Calculations on Ag1 Bi2 Cu1 O4 (#187) with DFT (r2SCAN) yield a theoretical density of 7.599 g/cm^3, a mean distance to the closest neighbouring atom of 2.049 Å, a length of lattice vector a of 3.687 Å, a c-axis length of 12.13 Å and an average nearest-neighbor distance at the 6-coordinate Bi site of 2.395 Å.

With DFT (LDA), we obtain for Al2 I6 Sn1 (#146) (constrained to the Ga2SnI6 lattice) a calculated direct gap Eg,dir of 2.027 eV.